DFT results

compound	space group	method	result
AgCuF6K2	Fm-3m, No. 225	r2SCAN+U	field gradient Vzz (K) 0.00 ×10²¹ V/m²; field gradient Vzz (Ag) 0.162 ×10²¹ V/m²; field gradient's asymmetry (Ag) 0.00; field gradient Vzz (Cu) 0.036 ×10²¹ V/m²; field gradient's asymmetry (Cu) 0.00; quadrupole coupling size (Cu) 0.192 MHz
C3Nb5Sc	C2/m, No. 12	r²SCAN	field gradient Vzz (Sc) 5.73 ×10²¹ V/m²; field gradient's asymmetry (Sc) 0.70; quadrupole coupling size (Sc) 30.5 MHz; highest NQR line (Sc) 6.19 MHz
Ba4CaZr5O15	P4/m	r²SCAN	field gradient Vzz (Ba) 1.12 ×10²¹ V/m²; field gradient's asymmetry (Ba) 0.65; quadrupole coupling size (Ba) 6.40 MHz; highest NQR line (Ba) 3.42 MHz; field gradient Vzz (Ca) 0.191 ×10²¹ V/m²; field gradient's asymmetry (Ca) 0.00
Al2HfSc	Cmmm, No. 65	r²SCAN	field gradient Vzz (Sc) -1.65 ×10²¹ V/m²; field gradient's asymmetry (Sc) 0.22; quadrupole coupling size (Sc) 8.80 MHz; highest NQR line (Sc) 1.88 MHz; field gradient Vzz (Hf) -10.6 ×10²¹ V/m²; field gradient's asymmetry (Hf) 0.37
KRh2P2	I4/mmm	r²SCAN	field gradient Vzz (P) -3.48 ×10²¹ V/m²; field gradient's asymmetry (P) 0.00
CaMgPt2Sc	I-4m2, No. 119	r²SCAN	field gradient Vzz (Ca) 2.15 ×10²¹ V/m²; field gradient's asymmetry (Ca) 0.00; quadrupole coupling size (Ca) 2.12 MHz; highest NQR line (Ca) 0.455 MHz; field gradient Vzz (Sc) 1.49 ×10²¹ V/m²; field gradient's asymmetry (Sc) 0.00
Al3Ca3Si2Zn	P-62m, No. 189	r²SCAN	field gradient Vzz (Si) -4.63 ×10²¹ V/m²; field gradient's asymmetry (Si) 0.00
Ca2IrInN	P4/mmm	r²SCAN	field gradient Vzz (Ca) 3.11 ×10²¹ V/m²; field gradient's asymmetry (Ca) 0.82; quadrupole coupling size (Ca) 3.07 MHz; highest NQR line (Ca) 0.610 MHz; field gradient Vzz (In) -7.94 ×10²¹ V/m²; field gradient's asymmetry (In) 0.00
AlNdNi	P-62m, No. 189	r²SCAN	field gradient Vzz (Al) -1.03 ×10²¹ V/m²; field gradient's asymmetry (Al) 0.55; quadrupole coupling size (Al) 3.65 MHz; highest NQR line (Al) 1.04 MHz
FrCrVF6	Imma	r2SCAN+U	field gradient Vzz (Fr) 2.19 ×10²¹ V/m²; field gradient's asymmetry (Fr) 0.49; field gradient Vzz (Cr) 2.41 ×10²¹ V/m²; field gradient's asymmetry (Cr) 0.19; quadrupole coupling size (Cr) 8.74 MHz; highest NQR line (Cr) 4.39 MHz
BiNSnSr2	P4/mmm, No. 123	r2SCAN+rVV10	field gradient Vzz (Bi) -64.5 ×10²¹ V/m²; field gradient's asymmetry (Bi) 0.00; quadrupole coupling size (Bi) 658 MHz; highest NQR line (Bi) 110 MHz; field gradient Vzz (N) 7.33 ×10²¹ V/m²; field gradient's asymmetry (N) 0.00
Ni9ZnSi2	P4/mmm	r²SCAN	field gradient Vzz (Zn) 0.53 ×10²¹ V/m²; field gradient's asymmetry (Zn) 0.00; quadrupole coupling size (Zn) 1.55 MHz; highest NQR line (Zn) 0.465 MHz; field gradient Vzz (Si) -0.16 ×10²¹ V/m²; field gradient's asymmetry (Si) 0.00
HfTi2Ni3PdAs4	Pm	r²SCAN	field gradient Vzz (Hf) -10.1 ×10²¹ V/m²; field gradient's asymmetry (Hf) 0.18; quadrupole coupling size (Hf) 822 MHz; highest NQR line (Hf) 175 MHz
C2Ce2N4O	C2/c, No. 15	r²SCAN	field gradient Vzz (C) -4.11 ×10²¹ V/m²; field gradient's asymmetry (C) 0.07; field gradient Vzz (O) -0.97 ×10²¹ V/m²; field gradient's asymmetry (O) 0.34; quadrupole coupling size (O) 0.601 MHz; highest NQR line (O) 0.176 MHz
Al3Hf3NiZn2	P-62m, No. 189	r²SCAN	field gradient Vzz (Al) 0.57 ×10²¹ V/m²; field gradient's asymmetry (Al) 0.92; quadrupole coupling size (Al) 2.03 MHz; highest NQR line (Al) 0.544 MHz
Ru2Si4Y3	C2/m, No. 12	r²SCAN	field gradient Vzz (Ru) 4.83 ×10²¹ V/m²; field gradient's asymmetry (Ru) 0.49; quadrupole coupling size (Ru) 53.7 MHz; highest NQR line (Ru) 15.4 MHz
CaRh2Sb2	P4/nmm, No. 129	r²SCAN	field gradient Vzz (Ca) 0.56 ×10²¹ V/m²; field gradient's asymmetry (Ca) 0.00; quadrupole coupling size (Ca) 0.551 MHz; highest NQR line (Ca) 0.118 MHz
Mo3TaW8	C2/m, No. 12	r²SCAN	field gradient Vzz (Ta) -1.49 ×10²¹ V/m²; field gradient's asymmetry (Ta) 0.46; quadrupole coupling size (Ta) 114 MHz; highest NQR line (Ta) 24.0 MHz
Al3Ga4	P63/m, No. 176	r²SCAN	field gradient Vzz (Al) 0.83 ×10²¹ V/m²; field gradient's asymmetry (Al) 0.34; quadrupole coupling size (Al) 2.93 MHz; highest NQR line (Al) 0.859 MHz
HgC4N2H4Cl2	C2/m	r2SCAN+rVV10	field gradient Vzz (H) 2.65 ×10²¹ V/m²; field gradient's asymmetry (H) 0.06; quadrupole coupling size (H) 0.183 MHz; highest NQR line (H) 0.140 MHz; field gradient Vzz (Cl) -8.16 ×10²¹ V/m²; field gradient's asymmetry (Cl) 0.12
C3H10Mn2N2Se2	Cmc21, No. 36	r2SCAN+rVV10	field gradient Vzz (N) -6.80 ×10²¹ V/m²; field gradient's asymmetry (N) 0.38; quadrupole coupling size (N) 3.36 MHz; highest NQR line (N) 2.84 MHz; field gradient Vzz (Mn) -2.13 ×10²¹ V/m²; field gradient's asymmetry (Mn) 0.57
As4La5Se	C2/m, No. 12	r2SCAN+rVV10	field gradient Vzz (Se) 1.08 ×10²¹ V/m²; field gradient's asymmetry (Se) 0.48
CaHgO7P2	P-1, No. 2	r²SCAN	field gradient Vzz (Ca) -2.13 ×10²¹ V/m²; field gradient's asymmetry (Ca) 0.56; quadrupole coupling size (Ca) 2.11 MHz; highest NQR line (Ca) 0.436 MHz
BaIn2Sn2	I4/mmm, No. 139	r²SCAN	field gradient Vzz (Ba) 0.70 ×10²¹ V/m²; field gradient's asymmetry (Ba) 0.00; quadrupole coupling size (Ba) 4.00 MHz; highest NQR line (Ba) 2.00 MHz